DFT results

diamond cubic Si, Ga$_\text{Si}$-Ga$_\text{Si}$, charge -1, spin 1/2, about D3d symmetry, nucleus: Ga with 3 Si at 2.38 Å and 1 Ga at 2.59 Å, part of the defect and with the most spin, mean of 2 alike | HSE06 | atomic spin population (Voronoi partitioning) 0.256 electrons | s-projected spin magnetization within the atom's PAW sphere 0.008 electrons | p-orbital spin population in the atom's PAW sphere 0.204 electrons | d-orbital spin population in the atom's PAW sphere 0.011 electrons